First-principles data

Compound	Space group	Case	Functional	Cell volume per atom [Å³/atom]
ordered Ga$_{0.875}$Al$_{0.125}$P	P$\bar{4}$m2, No. 115	-2.4% biaxial strain in the (001) plane	MACE-MPA-0 (machine-learned potential)	20.3